DFT results

orthorhombic RbCu2VS4 [Ama2], point defect H_i
functional: r²SCAN with HSE06 band edges
unpaired electrons (charge +1): 0.00
unpaired electrons (charge 0): 1

Y2SnAt2 [R-3m]
functional: r²SCAN+rVV10
exfoliation energy: 14.4 meV/Å²
exfoliation energy: 48 meV/atom
layer ionisation energy: 4.15 eV

CuGePSe [R3m], (0001) surface, ending in P over Ge and, on the other side, ending in Cu over Se
functional: DFT (r2SCAN)
mean surface energy: 0.59 J/m²
mean tensile surface stress averaged over directions: -0.9 N/m

Cu3PSe2S2 [Pmn21], interstitial Cu
functional: DD-RSH-CAM
transition level above valence band (+1/-1): 1.34 eV
transition level below conduction band (+1/-1): 0.42 eV